DFT results

formula  case  functional  remark  r(B-Cl) [angstrom]  B–O bond length to the surface [angstrom]  vertical distance above the highest heavy atom of the adsorbate-free surface [angstrom]
OCH3-terminated α-cristobalite SiO2(101) (4.9 OCH3/nm²)  B atom (in BCl2; bonded to 2 Cl, and to O of the surface) of reacted BCl3 (split into BCl2 (on O) and CH3Cl (with CH3 from the slab, with no bond to the surface)), areal coverage of 0.61 per square nanometer  r2SCAN+rVV10  other products may be lower  1.76  1.33  0.0